formula, symmetry, system, method, remark, result, experimental value
Hf2ZrSe6, P-3m1, "Cl substituting for Se (site 2 of 3), 1 in 24", PET-OMat-S (machine-learned potential), doubtful: it includes the strain energy of another functional's geometry, substitution energy -0.80 eV, -
CsCl-type HgLi, Pm-3m, "(110) face, t_film = 11.5 Å", r2SCAN, -, ⟨dNN⟩ 2.834 angstrom; film thickness (nucleus to nucleus) 9.582 angstrom; shortest interatomic contact 2.789 angstrom, -
AlB2GaN4, P3m1, "(11-20) face, t_film = 4.3 Å", PBEsol, -, ⟨dNN⟩ 1.579 angstrom; film thickness (nucleus to nucleus) 3.127 angstrom; shortest interatomic contact 1.424 angstrom, -
pyrite-type Se2Zn, -, "(110) face, t_film = 6.6 Å", PBE+D3(BJ), -, calculated band gap 0.76 eV, -
MoNb, P2/m, "(100) face, t_film = 9.3 Å", PBE, -, WF 3.72 eV, -
Bi2FeO6Sc, R3, "Cl replacing O (site 1 of 2), with 4.17% chlorine", r2SCAN, not the ground state, total magnetization of the cell 19 μ_B; largest atomic spin magnetic moment 3.708 μ_B, -
TaSnS4, P2/m, -, PBE+D3(BJ), -, ΔEf -0.81 eV atom⁻¹, -
rock-salt VC, Fm-3m, -, AM05, -, DOS within ~0.2 eV of EF 0.550 states/eV per atom; mean Fermi velocity ⟨vF⟩ 4.752 10⁵ m/s, -
Al12Nb, Im-3, -, PBEsol, -, average volume per atom 17.0 Å^3/atom, -
PdSi, P213, "(001) surface, 4.9 Å film", r2SCAN, -, WF 4.75 eV, -
CsCl-type CsI, Pm-3m, "(110) surface, 12.7 Å film", RPBE+D3(BJ), -, E_vac − E_CBM 1.23 eV, CsI (Pm-3m): electron affinity 0.1 eV
AsGaInSb, R3m, -, PBE, -, a-axis lattice constant 4.381 angstrom; cell length c 21.66 angstrom; mass per unit volume 5.277 g/cm3; ⟨dNN⟩ 2.652 angstrom; shortest interatomic contact 2.627 angstrom, -
Al3B4N6P, Imm2, "C replacing N (site 4 of 6), with 16.7% carbon", PBE, -, a-axis lattice constant 2.809 angstrom; lattice constant b 2.955 angstrom; cell length c 29.90 angstrom; ⟨d⟩ from the doped site to its 4 NNs 1.660 angstrom; relative change in mean atomic volume 3.093 %, -
F4InTi, P-43m, "(110) face, t_film = 7.2 Å", SevenNet-0 (machine-learned potential), -, specific surface energy 0.11 J m-2, -
HfN4TiZr2, R3m, "neutral Zr vacancy (site 2 of 2), 32-atom host supercell, chemical potentials taken from the elemental phases", PET-MAD-S 1.6 (machine-learned potential), -, defect formation enthalpy ΔHf 2.24 eV, -
Pt4Se7Te, -, "Sb replacing Se (site 6 of 7) in a sheet, with 14.3% antimony", PBEsol, -, a-axis lattice constant 3.766 angstrom; lattice constant b 6.599 angstrom; separation of the outermost nuclei along the surface normal 7.806 angstrom; ⟨d⟩ from the doped site to its 3 NNs 2.660 angstrom; change in the in-plane area per atom 1.277 %, -